First-principles data

Compound & Symmetry & Functional & Remark & κ$_{e}$ (Wiedemann–Franz, 300 K) [W/m·K] & Pugh ratio (K/G) & Longitudinal sound velocity v$_{L}$ [km/s] & Speed of sound (transverse waves) [km/s] & Debye velocity [km/s] & Θ$_{D}$ [K] & κ$_{min}$ [W/m·K] \\
\hline
Ga$_{5}$IrY & P4/mmm, No. 123 & r2SCAN & metallic, and in good metals electrons carry most of the heat & 38 & 1.92 & 4.55 & 2.52 & 2.81 & 318 & 0.77 \\
InPrRh & P$\bar{6}$2m, No. 189 & r2SCAN & metallic, and in good metals electrons carry most of the heat & 10 & 3.02 & 3.98 & 1.91 & 2.14 & 225 & 0.54 \\
SrNiSiN & P4/nmm & r2SCAN & metallic, and in good metals electrons carry most of the heat & 16 & 2.12 & 5.97 & 3.22 & 3.59 & 429 & 1.1 \\
Co2AgAl3 & P4/mmm & r2SCAN & metallic, and in good metals electrons carry most of the heat & 54 & 1.74 & 6.21 & 3.54 & 3.94 & 498 & 1.3 \\
As$_{3}$Si$_{3}$Ti$_{10}$ & P$\bar{6}$2m, No. 189 & r2SCAN & metallic, and in good metals electrons carry most of the heat & 10 & 1.93 & 6.76 & 3.74 & 4.17 & 497 & 1.3 \\
Ge$_{2}$Pt$_{5}$ & C2/c, No. 15 & r2SCAN & metallic, and in good metals electrons carry most of the heat & 17 & 3.52 & 4.03 & 1.83 & 2.06 & 243 & 0.67 \\
HfNi$_{6}$Ta & P$\bar{6}$m2, No. 187 & r2SCAN & metallic, and in good metals electrons carry most of the heat & 31 & 2.38 & 5.37 & 2.79 & 3.12 & 403 & 1.1 \\
GeV$_{5}$ & Cmmm, No. 65 & r2SCAN & metallic, and in good metals electrons carry most of the heat & 15 & 2.55 & 6.48 & 3.29 & 3.69 & 462 & 1.3 \\